- Co3PtSi4 in R3, #146: HSE06 (remark: doubtful: it includes the strain energy of another functional's geometry) E_f -0.3 eV/atom
- GaCdSbTe in R3m, #160, ε_biax = +0.75% in the (0001) plane: SevenNet-0 (machine-learned potential) (remark: without LO-TO splitting) highest Γ-point phonon frequency 160 cm-1